formula & symmetry & system & theory & remark & configurational energy (P$\bar{6}$m2 ordering taken as zero) [meV/atom] \\
\hline
trigonal WSSe & P$\bar{3}$m1, #164 & P$\bar{3}$m1-ordered, unlike-pair fraction 14% & vdW-DF-C09 & doubtful: it includes the strain energy of another functional's geometry & -1.048 \\
orthorhombic Ag-Ru compound AgRu & Pmmn, #59 & - & MACE-MPA-0 (machine-learned potential) & - & -71.51 \\
hexagonal MoSeTe & P6$_{3}$mc, #186 & - & PBE0 & doubtful: it includes the strain energy of another functional's geometry & -7.831 \\
HfAl & Pmma & - & DFT (PBE) & doubtful: it includes the strain energy of another functional's geometry & -104.2 \\
trigonal Ni$_{4}$SeTe$_{3}$ & P$\bar{3}$m1, #164 & P$\bar{3}$m1-ordered, unlike-pair fraction 25% & MACE-MPA-0 (machine-learned potential) & - & 6.681 \\